{"compound": "HfZrO₄", "space_group": "Pc", "system": "Ga_Hf-V_O associate, polar orthorhombic phase, Hf and Zr in alternate (001) planes, charge -2, spin 1/2, on the O site with 2 Hf and 1 Zr at a mean 2.11 Å, about C1 symmetry, nucleus: Zr with 7 O at 2.04 to 2.25 Å, 3.52 Å from the atom with the most spin", "method": "HSE06 hybrid DFT", "remark": "not checked against measurements", "quadrupole coupling eQVzz/h of ⁹¹Zr [MHz]": -19.5, "field-gradient asymmetry η": 0.51}
{"compound": "monoclinic ZrO₂", "space_group": "P2₁/c", "system": "Mn_Zr, charge +2, spin 1/2, about C1 symmetry, nucleus: Zr with 7 O at 2.03 to 2.33 Å, 3.94 Å from the atom with the most spin", "method": "DD-PBE0 on HSE06 geometries", "remark": "not checked against measurements; the ground state is unsure; may be spin-contaminated", "quadrupole coupling eQVzz/h of ⁹¹Zr [MHz]": -47.2}